monoclinic CoGeIrSi [P2_1], (001) face, 14.1-Å-thick slab by DFT-PBEsol -> electronic DOS in a window of about ±0.2 eV centered on the Fermi energy 0.608 states/eV per atom
CoPd [P-6m2], (11-20) surface, 7.9 Å film by DFT-PBEsol -> electronic DOS in a window of about ±0.2 eV centered on the Fermi energy 1.202 states/eV per atom, spin polarization near EF -79.94 %, largest local magnetic moment (spin contribution) 2.057 μ_B
monoclinic Al6Cu [C2/m] by DFT-PBE -> electronic DOS in a window of about ±0.2 eV centered on the Fermi energy 0.386 states/eV per atom
trigonal AlCuNi [P3m1], (11-20) face, 6.7-Å-thick slab by DFT-PBE -> electronic DOS in a window of about ±0.2 eV centered on the Fermi energy 0.799 states/eV per atom